Formula; System; Functional; Remark; Stable charge state with the Fermi level at the VBM of monoclinic HfO2 [e]; Lowest-energy charge state with EF at the CBM of monoclinic HfO2 [e]
an O vacancy near the interface of monoclinic HfO2(001) on amorphous SiO2; 0.6 Å into the amorphous SiO2 from interface 1; TASK; "one site in one model; shallow levels aren't counted"; 2; -1